First-principles data

NbWSi4(100) surface in Cmmm, film thickness 6.9 Å; vdW-DF-cx (remark: doubtful: it includes the strain energy of another functional's geometry); surface energy: 2.64 J/m2
Ti4AlSi3 in Pm; SevenNet-0 (machine-learned potential); formation energy: -0.70 eV/atom
TiGa3, (100)-oriented film, ~8 Å thick, outermost Ga replaced by Ge; DFT (PBEsol); work function: 4.30 eV
CuPt-ordered InGaP2 in R3m; PBE+D3; volume: 23.3 Å³/atom
InSbTe2Se, isolated sheet; DFT (r2SCAN) (remark: doubtful: it includes the strain energy of another functional's geometry); energy of mixing from InSbSe3 and InSbTe3 as such sheets: 3.536 meV/atom
sudovikovite (PtSe2), isolated sheet, thickness 1 layer; DFT-LDA; ionization potential: 5.90 eV
SnSi2Ge3 in Imm2; AM05 (remark: doubtful: it includes the strain energy of another functional's geometry); formation energy: 0.05 eV/atom
Sn2SeTe in R-3m, neutral Sn vacancy, 28-atom cell, from the pure elements; DFT (PBEsol); formation energy: 0.97 eV